DFT results

PET-OMAD-S (machine-learned potential) gives a neutral Bi-on-Pd antisite (BiPd) (site 1 of 4) in tetragonal intermetallic Hf2Pd9Bi (space group No. 123) (24-atom cell, from the pure elements) (remark: doubtful: the cell, or its vacuum, may be too small for this result) a formation energy of 2.4 eV.
PBEsol predicts that Ga-site In (InGa) in orthorhombic intermetallic YRhGa (space group No. 62) (1 in 8) has a substitution energy E_sub of 0.5 eV.
LDA gives Co substituting for Cu in Ag2CuVTe4 (space group P-42m) (1 in 4) a total magnetic moment per cell of 0.000 μ_B and a max. atomic spin moment m_s of 0.000 μ_B.
vdW-DF2 gives the (010) orthorhombic intermetallic Ta5Ru surface (space group No. 65) (20.5 Å film) (remark: doubtful: it includes the strain energy of another functional's geometry) an E_surf of 2.3 J m-2.
MS1 predicts that a (0001) film of Hf2Se (about 12 Å thick) has a density of states N(E) averaged over approximately E_F ± 0.2 eV of 1.176 states/eV per atom.
LDA gives MgIn2Se4 (space group P-42m) a calculated largest gap near E_F of 0.937 eV and a calculated HOMO-LUMO gap of 0.937 eV.
r²SCAN+rVV10 predicts that a neutral In-on-Sn antisite (InSn) in orthorhombic intermetallic Ni8InSn2 (space group No. 71) (33-atom cell, from the pure elements) has a formation energy of 0.4 eV.
SCAN+rVV10 predicts that a neutral P-on-Al antisite (PAl) (site 2 of 2) in tetragonal InAl4P2As3 (space group No. 119) (30-atom cell, from the pure elements) (remark: doubtful: it includes the strain energy of another functional's geometry) has a formation energy of 3.3 eV.